Calculated properties

Crystal, System, Theory, net Bader charge of the copper atom in the ground state [e], "Cu Bader charge (core-hole state, incl. hole charge) [e]"
pristine copper (100) substrate, "surface Cu atom (bonded to 8 Cu, and to N of the adsorbate; 0.3 Å above the adsorbate-free surface's top heavy atom) beside intact adsorbed SiMe3(NMe2), coverage 0.99 per nm²", r2SCAN on r2SCAN+rVV10 geometries, 0.16, 0.64